{"formula": "ZnInCrSe4", "sg": "Imma, orthorhombic", "xc": "DFT-r2SCAN", "F_vib(50 K) [meV per atom]": 28, "F_vib(100 K) [meV per atom]": 24, "F_vib(200 K) [meV per atom]": 3, "F_vib(298 K) [meV per atom]": -29, "F_vib(600 K) [meV per atom]": -170, "F_vib(1000 K) [meV per atom]": -416}
{"formula": "In2Se5", "sg": "I4/m, tetragonal", "xc": "r2SCAN+rVV10", "F_vib(50 K) [meV per atom]": 23, "F_vib(100 K) [meV per atom]": 17, "F_vib(200 K) [meV per atom]": -9, "F_vib(298 K) [meV per atom]": -47, "F_vib(600 K) [meV per atom]": -204, "F_vib(1000 K) [meV per atom]": -474}
{"formula": "Cu2MoSe4", "sg": "I-42m, tetragonal", "xc": "r2SCAN+rVV10", "F_vib(50 K) [meV per atom]": 30, "F_vib(100 K) [meV per atom]": 26, "F_vib(200 K) [meV per atom]": 4, "F_vib(298 K) [meV per atom]": -27, "F_vib(600 K) [meV per atom]": -167, "F_vib(1000 K) [meV per atom]": -413}
{"formula": "ZnInMoF6", "sg": "P312, trigonal", "xc": "r2SCAN+U", "F_vib(50 K) [meV per atom]": 42, "F_vib(100 K) [meV per atom]": 38, "F_vib(200 K) [meV per atom]": 20, "F_vib(298 K) [meV per atom]": -7, "F_vib(600 K) [meV per atom]": -131, "F_vib(1000 K) [meV per atom]": -354}
{"formula": "KAl(BH4)4", "sg": "Fddd, orthorhombic", "xc": "DFT-r2SCAN", "F_vib(50 K) [meV per atom]": 204, "F_vib(100 K) [meV per atom]": 203, "F_vib(200 K) [meV per atom]": 197, "F_vib(298 K) [meV per atom]": 188, "F_vib(600 K) [meV per atom]": 139, "F_vib(1000 K) [meV per atom]": 38}
{"formula": "Li6Si2O7", "sg": "P-421m", "xc": "DFT-r2SCAN", "F_vib(50 K) [meV per atom]": 87, "F_vib(100 K) [meV per atom]": 86, "F_vib(200 K) [meV per atom]": 80, "F_vib(298 K) [meV per atom]": 69, "F_vib(600 K) [meV per atom]": 2, "F_vib(1000 K) [meV per atom]": -139}
{"formula": "Cs2Al2O(PO4)2", "sg": "P-1, triclinic", "xc": "DFT-r2SCAN", "F_vib(50 K) [meV per atom]": 85, "F_vib(100 K) [meV per atom]": 82, "F_vib(200 K) [meV per atom]": 70, "F_vib(298 K) [meV per atom]": 50, "F_vib(600 K) [meV per atom]": -40, "F_vib(1000 K) [meV per atom]": -212}
{"formula": "Mn2Co21B6", "sg": "Fm-3m", "xc": "DFT-r2SCAN", "F_vib(50 K) [meV per atom]": 49, "F_vib(100 K) [meV per atom]": 48, "F_vib(200 K) [meV per atom]": 36, "F_vib(298 K) [meV per atom]": 16, "F_vib(600 K) [meV per atom]": -86, "F_vib(1000 K) [meV per atom]": -279}